Simulation summary

Q: What does DFT-r2SCAN give for P_As substitutional defect at a 30° Shockley partial with As core in GaAs (space group #216) (Burgers vector 1/6⟨112⟩, line along ⟨110⟩, glide plane (111), core structure: glide set, with its core atoms paired along the line, one defect per 16.0 Å of line)?
A: The shortest bond length of P at the dislocation core in the 0 charge state is 2.34 angstrom, the Löwdin Q(P), core site, charge state 0 is -0.07 e, the distance r from the core center, most stable site, charge state 0 is 4.4 angstrom and the percentage excess in Voronoi volume, in the pristine core, at its preferred site in charge state 0 is -4.8 %.

Q: What does DFT-r2SCAN give for substitutional P on the Sb site at the Ga-core 90° Shockley partial in GaSb (space group #216) (Burgers vector 1/6⟨112⟩, line along ⟨110⟩, glide plane (111), core structure: glide set, with the double-period reconstruction, one defect per 17.3 Å of line)?
A: The shortest bond length of P at the dislocation core in the 0 charge state is 2.38 angstrom, the Löwdin Q(P), core site, charge state 0 is -0.05 e, the distance r from the core center, most stable site, charge state 0 is 4.6 angstrom and the percentage excess in Voronoi volume, in the pristine core, at its preferred site in charge state 0 is -3.3 %.